DFT results

formula	symmetry	case	functional	remark	result
indium gallium oxide (amorphous, 2 In per 1 Ga)	-	O atom (of a hydroxyl; neighbours In at 2.19 Å (which has 6 O), In at 2.23 Å (6 O), In at 2.40 Å (5 O); H at 0.980 Å; 0.98 Å from the defect) at interstitial H (charge +1; as a hydroxyl; nearest metals In at 2.6 Å, In at 2.6 Å, In at 2.9 Å, In at 3.2 Å and Ga at 3.4 Å), broadening of 1 eV, energy axis shifted so the ZnO peak matches experiment	r2SCAN with a full core hole	such values missed their lab check; a learned potential made the glass	oxygen K-edge XAS onset (0.25 Mb cross-section threshold) 533.66 eV; absorption-weighted mean photon energy ⟨E⟩ at the O K edge from 528 to 548 eV 539.02 eV; O K-edge XAS peak position (1st of 2 peaks) 536.2 eV; O K-edge NEXAFS peak energy (2nd peak out of 2) 538.3 eV
alpha-quartz SiO2	P3221	C–Mg defect pair (CSi–MgSi), lowest-energy configuration for each charge state	r2SCAN	depends on the cell's size; not checked against measurements	V_rel (q = 0) -1.1 Å3; strain derivative of the formation energy in charge state 0 under tensile biaxial strain in the (001) plane -96 meV/%; strain derivative of the defect formation energy for uniaxial stress along [100] (tensile strain positive), charge state 0, minimum over defect orientations -44 meV/%; highest slope of formation energy vs. tensile strain among defect orientations, uniaxial stress along [100], charge 0 -31 meV/%
amorphous 10:1:1 indium-gallium-zinc oxide	-	In atom (bonded to 5 O; 3.09 Å from the defect) at an O vacancy holding one H (charge -1; as H on metal; the missing O was bonded to 2 In and 1 Ga; nearest metals In at 1.6 Å, In at 2.1 Å, Ga at 2.4 Å, Zn at 3.6 Å and In at 3.9 Å)	HSE06 on r2SCAN geometries	such values missed their lab check, which had only other elements; a learned potential made the glass; it may ionize in a larger cell; metals trap two of the electrons, and in HSE06 such forms are almost never as stable as charge +1	¹¹⁵In NQCC (C_Q) -277 MHz
alpha-Al2O3	R-3c	W-for-Al substitution (WAl), total magnetic moment 0 μB for q = +3 and 1 μB for q = +2	HSE06	a lower state was found	configuration-coordinate difference ΔQ between the q = +3 and q = +2 equilibrium geometries 1.21 amu^½ Å; largest atom displacement on changing charge state, +3/+2 0.11 Å
one O2 molecule on unsupported graphene with a divacancy whose 4 dangling-bond sites are occupied by O in place of C	-	-	transition-state theory on RPBE-D3(0) on r2SCAN+rVV10 geometries	not checked against measurements; rough, by a factor of ten or more; no tunnelling	log10(k/s⁻¹) for crossing the permeation barrier, per pore, from the gas at 1 bar and 25 °C -66.4; log10(k/s⁻¹) for crossing the permeation barrier, per pore, from the gas at 1 bar and 400 °C -27.1
amorphous ZnSnO3	-	reaction Sn-O + NH3 → Sn-NH2 + H-O of one molecule with one Sn-O bond, at one 2.04 Å bond picked as typical, with the attacked Sn bonded to 6 O, and the leaving O to 2 Sn and 1 Zn at angles of 127° and 128° to the bond	rev-vdW-DF2 on r2SCAN+rVV10 geometries	not checked against measurements; a learned potential made the glass; other bonds change too; the search is unsure in glasses with a metal; includes a lasting rearrangement of the glass	energy of the molecular precursor state relative to the gas-phase molecule plus the empty glass 1.45 eV
ferroelectric LiNbO3	-	interstitial K (K_{i})	r2SCAN with HSE06 band edges	a lower state may be missing; the guest may have taken a host atom's site; a further charge may be stable	highest thermodynamically stable charge state 1 e
zinc-blende GaP	-	Os-for-Ga substitution (OsGa), total magnetic moment 1 μB for q = 0 and 2 μB for q = -1	HSE06 + one-dimensional multiphonon theory	the spin is unsure; from an extrapolated curve; other routes probably dominate; such values missed their lab check badly, and real capture can be far faster	direct non-radiative multiphonon capture cross-section for electrons at 300 K, defect initially in charge state 0 3.8e-21 cm²; direct non-radiative multiphonon capture cross-section for electrons at 150 K, defect initially in charge state 0 5.2e-23 cm²; direct non-radiative multiphonon capture cross-section for electrons at 450 K, defect initially in charge state 0 7.1e-20 cm²; nonradiative electron capture coefficient at 300 K, direct multiphonon emission, for a center initially in charge state 0 7.1e-14 cm³/s; Eσ for electron capture near 300 K, initial charge state q = 0 0.19 eV